According to r2SCAN+rVV10, the (311) surface of LiMgAuSn [F-43m] (remark: perhaps lowered by a distortion) has a surface energy σ of 0.65 J/m^2. According to r2SCAN, the (10-10) surface of Li6MgGa2 [R-3m] has a surface energy σ of 0.72 J/m^2. At the r2SCAN level, a (1-11)-oriented surface of MnGa2 [P-1] shows a surface energy σ of 0.82 J/m^2. According to r2SCAN, a (20-21)-oriented surface of KBaP [P-62m] has a surface energy σ of 0.43 J/m^2.